Computed values

According to PBEsol on rescaled r2SCAN geometries, a suspended (0001)-oriented film, 0.71 nm in thickness, of tungsten carbide in #187 (5 atomic layers thick, W-terminated top and bottom, top side covered with 6.8 ordered F adatoms per nm², current in the [11-20] direction at 300 K) (remark: not checked against measurements) has a G_ball/W (ΔEF = -0.2 eV) of 4.80 G₀/nm, a G_ball/W (ΔEF = -0.1 eV) of 5.05 G₀/nm, a G_ball/W (ΔEF = +0.1 eV) of 5.35 G₀/nm and a G_ball/W (ΔEF = +0.2 eV) of 4.63 G₀/nm. At the PBEsol on rescaled r2SCAN geometries level, a suspended (110)-oriented film, 2.94 nm in thickness, of molybdenum disilicide in #139 (slab of 13 atomic layers, ordered F adlayer (5.6 atoms/nm²) on the top surface, 300 K, transport along [1-1-1]) (remark: not checked against measurements) shows a G_ball/W (ΔEF = -0.2 eV) of 9.48 G₀/nm, a G_ball/W (ΔEF = -0.1 eV) of 7.62 G₀/nm, a G_ball/W (ΔEF = +0.1 eV) of 8.43 G₀/nm and a G_ball/W (ΔEF = +0.2 eV) of 8.04 G₀/nm. According to DFT-r2SCAN, a free-standing 1.25 nm thick (0001) film of Pd2Si in P-62m (7 atomic layers, both faces Pd/Si-terminated and cut 1.75 Å above the next Pd/Si layer, 300 K, current along [11-20]) (remark: not checked against measurements) has a ballistic-limit G/W of 4.05 G₀/nm, an area-normalized ballistic conductance of 0.252 ×10¹⁵ S/m², a ratio of ballistic conductance per cross-sectional area to that of the bulk of 0.704 and a conductivity ratio σ/σ_bulk assuming equal, constant relaxation times of 0.827. According to DFT-r2SCAN, a suspended (110)-oriented film, 0.88 nm in thickness, of Al3Os2 in #139 (4-atomic-layer film with current flowing along [1-10] at 300 K) (remark: not checked against measurements) has a G_ball/W (ΔEF = -0.2 eV) of 7.19 G₀/nm, a G_ball/W (ΔEF = -0.1 eV) of 8.46 G₀/nm, a G_ball/W (ΔEF = +0.1 eV) of 5.94 G₀/nm and a G_ball/W (ΔEF = +0.2 eV) of 4.93 G₀/nm. According to PBEsol + non-self-consistent spin-orbit coupling on rescaled r2SCAN geometries, a suspended (001)-oriented film, 2.95 nm in thickness, of niobium arsenide in #109 (asymmetric slab of 20 atomic layers, ordered N adlayer (8.3 atoms/nm²) on the Nb-terminated top surface, 300 K, transport along the higher-conductivity in-plane <100> direction) (remark: not checked against measurements) has a ballistic-limit G/W of 8.72 G₀/nm, an area-normalized ballistic conductance of 0.231 ×10¹⁵ S/m², a ratio of ballistic conductance per cross-sectional area to that of the bulk of 4.98 and a conductivity ratio σ/σ_bulk assuming equal, constant relaxation times of 4.33.